Calculations on trigonal KHgInBr6 (No. 149) with PBEsol yield a cell volume per atom of 34 Å^3/atom.
Calculations on Li3CrMo2O6 (C2/m) with r²SCAN (remark: not the ground state; doubtful) yield a cell volume per atom of 9 Å^3/atom.